aqueous cleavage of the Si-O bond of Si(CH3)2(CH2OC(O)(C(CH3)(=CH2)))-OCH2CH3 by OH⁻, 3 additional explicit H₂O, etchant at 1 mol L⁻¹, associative reaction path by r²SCAN-D4/SMD//B3LYP-D4 (remark: this method missed its lab check) -> ΔG of the reactant complex vs. separated reactants (25 °C) 28.8 kJ/mol, ΔG_TS1 referenced to the separate reactants (Si–O bond making and H transfer, T = 25 °C) 53.5 kJ/mol, ΔG of the adduct intermediate with respect to the separate reactants at 25 °C 46.9 kJ/mol, Gibbs free energy of TS2 (Si–O bond cleavage) relative to the separated reactants at 25 °C 54.7 kJ/mol, Gibbs energy ΔG of the post-reactive complex relative to the reactants at infinite separation (25 °C) -8.1 kJ/mol
elementary step CH3NH* → CH3* + NH* on IrAl(110) with mixed Al/Ir termination by rev-vdW-DF2 (remark: not checked against measurements) -> surface reaction energy ΔE, each adsorbate in its own cell -0.08 eV
isolated neutral N–Re atom pair, screened-to-unscreened ratio of the internuclear potential, for the lowest state found by scalar-relativistic r²SCAN (remark: not checked against measurements; lacks spin-orbit coupling, which matters here) -> screening function at an interatomic distance of 1.4 Å -0.000537, screening function at an interatomic distance of 1.5 Å -0.000958
non-crystalline In-Zn oxide of metal composition In:Zn = 1:1, O atom (bonded to 2 In and 2 Zn; 2.96 Å from the defect) at interstitial H (charge -1; as H on metal; nearest metals Zn at 1.7 Å, In at 1.8 Å, In at 3.1 Å, Zn at 3.1 Å and In at 3.3 Å) by LAK on r²SCAN geometries (remark: such values missed their lab check; a learned potential made the glass; usually not the lowest form at this charge; includes a lasting rearrangement of the glass) -> ¹⁷O C_Q 1.33 MHz
formation of [GeF5(OH)]²⁻ from [GeF4(OH)2]²⁻ and HF in aqueous solution with release of H2O by DLPNO-CCSD(T)/CBS//B3LYP-D4 plus ωB97M-V/SMD solvation with no outer waters (remark: not checked against measurements, and ωB97M-V/SMD's mean absolute error on binding constants is 8.1 log units) -> log10 equilibrium constant (25 °C) 9.1
gas-phase reaction SrI2⁻ → SrI + I⁻ by ωB97M-V//ωB97X-D3(BJ) (remark: not checked against measurements) -> dissociation energy at 0 K 1.93 eV
O2 on the Al/Rh-terminated (110) surface of RhAl by rev-vdW-DF2 (remark: some starts fell apart, so it may be short-lived) -> nearest surface Al distance from adsorbate O 1.98 Å, nearest surface Rh distance from adsorbate O 2.17 Å, length of the O–O bond in the adsorbed state 1.57 Å
*CH2CHCH → *CHCHCH + *H on NiSi2(111) (Si-terminated) by optB88-vdW//rev-vdW-DF2 (remark: the same calculation in rev-vdW-DF2 missed its lab check) -> activation barrier relative to the adsorbed reactant 1.24 eV
hydrogenated amorphous silicon carbonitride (SiCN:H) with 39% H (modelled as Si36N22C28H54), reaction Si-N + H2O → Si-OH + H-N of one molecule with one Si-N bond, at one 1.79 Å bond picked for a low product, with the attacked Si bonded to 4 N, and the leaving N to 3 Si at angles of 112° and 127° to the bond by transition-state theory on r²SCAN+rVV10 (remark: not checked against measurements; the glass is a bond-switching model; may be several orders of magnitude too high; no tunnelling or back reaction) -> log10 of the first-order rate constant in s⁻¹ at 25 °C for a molecule adjacent to the bond -4.0, decadic logarithm of the rate in s⁻¹, normalised per bond, with the dissolved molecules in equilibrium with 1 bar of gas at 25 °C -32.1
non-crystalline Ga-Zn oxide of metal composition Ga:Zn = 1:5, Zn atom (neighbours O at 1.88, 1.90 and 2.01 Å; nearest metal Zn at 2.91 Å; 1.97 Å from the defect) at an O vacancy (charge +1; the missing O was bonded to 1 Ga and 2 Zn; nearest metals Ga at 1.8 Å, Zn at 1.9 Å, Zn at 2.0 Å, Zn at 3.2 Å and Ga at 3.2 Å) by DFT (r2SCAN) (remark: not checked against measurements; a learned potential made the glass; the isotropic part lacks core polarization; this form is never the stable one in HSE06) -> Fermi contact term a_iso for ⁶⁷Zn 46.5 MHz, smallest-magnitude principal value of the ⁶⁷Zn hyperfine tensor 38.9 MHz, intermediate-magnitude principal component of the zinc-67 hyperfine interaction 43.4 MHz, principal ⁶⁷Zn hyperfine coupling constant of largest magnitude 57.3 MHz
the gas-phase reaction Ti(OMe)4 + HF → TiF(OMe)3 + MeOH by ωB97M(2)//PBE0-D3(BJ) (remark: not checked against measurements; the reactants first form a complex; the barrier from the reactants' complex may be much higher) -> one-step activation enthalpy at 298 K relative to the separated reactants -28.8 kJ/mol
half-reaction [Ru(C3H2O4)(H2O)4]⁺(aq) + e⁻ → [Ru(C3H2O4)(H2O)4](aq), ligand, in any protonation state: malonate by r²SCAN-D4/SMD//B3LYP-D4 with no outer waters and a literature proton hydration energy (remark: the same calculation in ωB97M-V/SMD missed its lab check; the method's mean absolute error on like measurements is 0.26 V) -> E°_red (vs. SHE) -0.19 V